Simulation summary

Compound & System & Method & Remark & Segregation energy from an interstitial site in bulk Ru (negative if bound) (most stable site) [eV] \\
\hline
N at the (10-13)[1-210] symmetric tilt grain boundary in hcp Ru & one solute atom per 0.67 nm² & r2SCAN meta-GGA & this method missed its lab check & -1.35 \\